Calculated properties

Crystal & Symmetry & Theory & Result \\
\hline
rhombohedral PtAu & R$\bar{3}$m, No. 166 & RPBE & elastic constant C13 129.6 GPa; elastic constant C33 271.9 GPa; elastic constant C44 27.99 GPa; Poisson's ratio (Hill average) 0.382; longitudinal speed of sound in a polycrystal 3.567 km/s; transverse speed of sound in a polycrystal 1.561 km/s \\
GeSc4Te7 & P-3m1 & r²SCAN+rVV10 & elastic constant C13 14.45 GPa; elastic constant C33 45.01 GPa; elastic constant C44 14.32 GPa; Poisson's ratio (Hill average) 0.236 \\
CoAl3 & P4/mmm & DFT (PBEsol) & elastic constant C13 65.15 GPa; elastic constant C33 164.1 GPa; elastic constant C44 11.00 GPa; Poisson's ratio (Hill average) 0.357 \\
tetragonal Al$_4$SbAs$_2$P & P$\bar{4}$2m, No. 111 & DFT (PBE) & elastic constant C13 47.39 GPa; elastic constant C33 100.3 GPa; elastic constant C44 48.36 GPa; Poisson's ratio (Hill average) 0.256; Vickers hardness (empirical estimate) 5.717 GPa; longitudinal speed of sound in a polycrystal 5.748 km/s \\